First-principles data

Within vdW-DF-C09, In substituting for Ge in WGeSi (space group I4mm) (1 in 9) is found to have a near-Fermi-level density of states (DOS, window half-width ≈ 0.4 eV) of 0.217 states/eV per atom.
Within HSE06, a slab cut parallel to the (001) plane of ordered Sn0.5Ge0.5O2 (~8 Å thick ({101} of the parent tetragonal lattice), outermost O replaced by S) is found to have a conduction band minimum below the vacuum level of 5.57 eV.
Within CHGNet 0.3.0 (machine-learned potential), lithium nitride hydride(001) surface (space group I41/a) (4.9 Å thick film) is found to have a γ_surf of 0.48 J/m².
Ge replacing B in a sheet of boron monophosphide (1 of 16 replaced) was studied in optB86b-vdW (remark: doubtful), where its computed widest band gap in the vicinity of the Fermi level equals 0.805 eV.